When the band of the antisymmetric deformation of CH3 bonded to C (mixed with the scissor of CH2 bonded to two C; 2 modes per cell) at the reacting site before the step O-H* + O-Si(nPr)Cl2* → (O)2Si(nPr)Cl* + HCl (earlier: Si(nPr)Cl3 binds at O-H and loses Cl as HCl) on a-SiO2 terminated by OH at an areal density of 4.1 nm⁻² (1.5 nm² surface cell) is calculated with r2SCAN+rVV10 (remark: not checked against measurements; one small patch, and a learned potential made the glass), the infrared intensity (per cell, field normal to the surface) is 2.2 km/mol.
When the band of the symmetric Sn-H stretch of SnH3 bonded to Si (one mode per cell) at the reacting site after the step SnH4(g) → SnH3* + H* (at two bonded surface atoms (bare Si and bare Si)) on otherwise H-covered Si(110) (1.3 nm² cell) is calculated with r2SCAN+rVV10 (remark: not checked against measurements; the product may have lower forms), the infrared intensity (per cell, field normal to the surface) is 61 km/mol.
We ran PBEsol on the band of the bend of CH bonded to two C and O (mixed with the umbrella of CH3 bonded to C; 2 modes per cell) at the reacting site after the step O-AlMe(OiPr)* + H2O → O-Al(OH)(OiPr)* + CH4 (earlier: AlMe2(OiPr) monomer binds at O-H and loses Me as CH4) on amorphous InGaZnO4 with 6.9 OH per nm² (1.2 nm² cell) (remark: not checked against measurements; one small patch, and a learned potential made the glass; the product may have lower forms; rough, from few k-points) and found that its infrared intensity (per cell, summed over both in-plane directions) is 4.5 km/mol.
When the band of the O-H stretch of hydrogen-bonded OH bonded to two Hf (3 modes per cell) at the reacting site before the step N-H* + HfCl4 → N-HfCl3* + HCl on aminated monoclinic HfO2(001) with 3.8 bridging NH2 and 3.8 bridging OH per nm² (1.1 nm² surface cell) is calculated with r2SCAN+rVV10 (remark: not checked against measurements), the infrared intensity (per cell, field normal to the surface) is 4.7 km/mol.